Computed values

Task: estimate the transition-state theory on rev-vdW-DF2//r2SCAN+rVV10 result for HfCl4 adsorbed on a full inhibitor layer of butyltrihydroxysilane (bound by Si(nBu)(OH)3 → SiC4H11O3* + ½ H2; 5.4 per nm²), less one molecule per cell, on bare W(110) (1.48 nm² cell, gas at 10 Pa) (remark: not checked against measurements; the reference layer relaxed to a lower form; with estimated vibrations).
Answer: log10(θ) at adsorption-desorption equilibrium for the intact molecule, 250 °C, reactions ignored -10.4